PBEsol on HSE06 geometries gives Mn on Ga's site next to interstitial F in wurtzite GaN (space group P63mc) (charge +2, spin 1/2, about Cs symmetry, nucleus: Ga with 4 N at 1.93 to 2.00 Å, 3.21 Å from the atom with the most spin, mean of 2 alike) (remark: may be spin-contaminated; the isotropic part lacks core polarization) an isotropic ⁶⁹Ga hyperfine coupling a of 11.3 MHz and an axial ⁶⁹Ga hyperfine coupling b (A∥ = a + 2b) of 0.79 MHz.